Calculated properties

compound; symmetry; case; theory; E_vac − E_VBM [eV]
GeTiO4(100) surface; P-42_1m, tetragonal; 9.1 Å thick layer; DFT-r2SCAN; 8.3